Calculated properties

Na3H5Se4O16 (P-1) by r2SCAN → compression modulus 25 GPa
La2Te3O12 (P-3m1, trigonal) by r2SCAN → compression modulus 110 GPa
Sc3Ti3N5 (P21/m) by r2SCAN → compression modulus 205 GPa
LiRh3Ga2 (Cmmm, orthorhombic) by r2SCAN → compression modulus 173 GPa
TaW7 (Im-3m, cubic) by r²SCAN+rVV10 → compression modulus 312 GPa
CaScPd6 (P4/mmm) by r2SCAN → compression modulus 127 GPa
gamma′-V2O5 (Pnma) by r²SCAN+rVV10 → compression modulus 37 GPa [measured: V2O5 (Pmmn): bulk modulus 50 GPa]
KAlSi3CS6 (R3m, rhombohedral) by r²SCAN+rVV10 → compression modulus 74 GPa
Zr2Mn2FeSi (Cmcm) by r2SCAN → compression modulus 115 GPa
NiPt3 (P4/mmm) by r2SCAN → compression modulus 254 GPa
Nb3Mo2Si3C (P63/mcm, hexagonal) by r2SCAN → compression modulus 234 GPa
ZnTi2O4F2 (C2, monoclinic) by r2SCAN → compression modulus 124 GPa
Zr6PtCd (F4132, cubic) by r2SCAN → compression modulus 116 GPa
IrPO4 (Cmcm, orthorhombic) by r2SCAN → compression modulus 149 GPa
Ag2HgGeTe2S2 (C2) by r²SCAN+rVV10 → compression modulus 42 GPa
In4GeTe4 (Pa-3, cubic) by r²SCAN+rVV10 → compression modulus 28 GPa